Simulation summary

1. tmeda adsorbed on Ni/Si-terminated NiSi(111), tmeda: tetramethylethylenediamine: rev-vdW-DF2 zero-point energy change on adsorption 0.1 eV, net Bader charge on the adsorbate -0.02 e, work function change on adsorption (one adsorbate per 1.16 nm²) -1.91 eV, highest harmonic wavenumber of the adsorbate 3032 cm-1
2. Pca2₁ Hf0.5Zr0.5O2 with 6.25% Sc on cation sites, compensated by vacancies on 1.56% of O sites, (001) layer strained biaxially by +2%, random alloy modelled by a single Hf15Zr15Sc2O63 SQS, no domain walls, long axis as 1 and polarization direction as 3, fluorite taken as the nonpolar reference: DFT (LDA) (remark: not checked against measurements) piezoelectric constant e33 -1.97 C/m², piezoelectric constant e31 -1.94 C/m², piezoelectric constant e32 -1.59 C/m², piezoelectric constant e15 -0.38 C/m², piezoelectric constant e24 0.57 C/m²
3. amorphous indium gallium zinc oxide with an atomic ratio of In:Ga:Zn = 1:1:4, O atom (bonded to 2 In and 2 Zn; 3.49 Å from the defect) at an O vacancy holding one H (charge -1; as H on metal; the missing O was bonded to 1 Ga and 2 Zn; nearest metals Zn at 1.6 Å, Zn at 1.7 Å, Zn at 2.1 Å, Zn at 2.2 Å and Zn at 3.3 Å): DFT-r2SCAN (remark: not checked against measurements; a learned potential made the glass; it may ionize in a larger cell; metals trap two of the electrons, and in HSE06 such forms are almost never as stable as charge +1; includes a lasting rearrangement of the glass; without the cell's charged background, about 0.2 eV higher per unit of positive charge; with the core hole its sign may differ) initial-state O 1s binding-energy shift (relative to its element's mean in the defect-free film) -0.42 eV, initial-state O 1s binding-energy shift (relative to the same atom without the defect) -0.04 eV
4. gas-phase ion-pair dissociation e⁻ + TiH2Cl → TiHCl⁺ + H⁻ + e⁻: ωB97M-V//ωB97X-D3(BJ) (remark: not checked against measurements) thermochemical threshold energy at 0 K 9.54 eV
5. O vacancy with 2 N in place of 2 O beside it near the interface of amorphous HfO2 on amorphous InGa3Zn2O8, d_int = 0.2 Å (in a-HfO2, from interface #1): DFT-HSE06 (remark: one site in one model) net spin moment (charge state +1) 1 μB, largest Hirshfeld spin of one atom, on N (charge state +1) 0.75 μB
6. amorphous InGaZnO4 with a low mass density of 5.53 g cm⁻³, In atom (bonded to 6 O; 2.89 Å from the defect) at an O vacancy (charge 0; the missing O was bonded to 2 In, 1 Ga and 1 Zn; nearest metals Ga at 1.4 Å, Zn at 1.6 Å, In at 2.5 Å, In at 2.9 Å and Ga at 3.1 Å): LAK on r²SCAN geometries (remark: such values missed their lab check, which had only other elements; a learned potential made the glass) quadrupole coupling C_Q of ¹¹⁵In 237 MHz
7. Hf/1H-MoS2 free-standing monolayer with one S2 double vacancy, both S atoms of a column removed (one Hf atom): HSE06+rVV10 on r²SCAN+rVV10 geometries (remark: not checked against measurements) barrier to pass through the sheet from where it lands 3.58 eV
8. threefold-coordinated Si atom (O_3≡Si•) near the interface of SiO2 on Si(001) (model 2), 2.6 Å into the amorphous SiO2 from interface 1, total charge 0, reaction: Si• + H2 → Si-H + H: r²SCAN+rVV10 (remark: one path at one site in one model; the reactants have a lower arrangement; the same calculation in HSE06 missed its lab check) energy of the initial state relative to the neutral dangling bond alone and H2 in the gas 0.17 eV
9. ruthenium aluminide (RuAl) [No. 221], random distribution of Cl on the Ru sublattice, 12% of Ru sites, equivalent to 6.1 per 100 total lattice sites: DFT-PBEsol (remark: many defects may have changed form on relaxing) shortest distance from Cl to the nearest Cl 2.84 Å, shortest distance from Cl to the nearest Ru 2.41 Å, shortest distance from Cl to the nearest Al 2.28 Å, shortest distance from Ru to the nearest Ru 2.78 Å, shortest distance from Ru to the nearest Al 2.36 Å, shortest distance from Al to the nearest Al 2.61 Å
10. gaseous Sn(acac)2, name: bis(acetylacetonato)tin: ωB97M-V//ωB97X-D3(BJ) (remark: not checked against measurements) vertical ionization energy 8.43 eV, adiabatic ionization energy 7.53 eV, adiabatic electron affinity 0.33 eV, anion vertical detachment energy 0.93 eV
11. gaseous bis(1-dimethylamino-2-methyl-2-propoxo)nickel (Ni(dmamp)2), C atom (bonded to 3 H and N; one of 4 alike), isolated, in vacuum: r²SCAN on r²SCAN+rVV10 geometries Bader charge of C (ground state) 0.28 e, Bader charge of C (with the core hole, counting its charge) -0.77 e
12. bare Cu(100) substrate, ordered monolayer of the phosphonic acid C12H11O3P (R-PO(OH)2 → RPO3H* + ½ H2, R = biphenyl-4-yl), 4.51 molecules/nm², 2 per cell: optB88-vdW on rev-vdW-DF2 geometries (remark: this kind of calculation missed its lab check; such changes were mostly too negative; noisy by about 0.05 eV) change in work function on coating -1.68 eV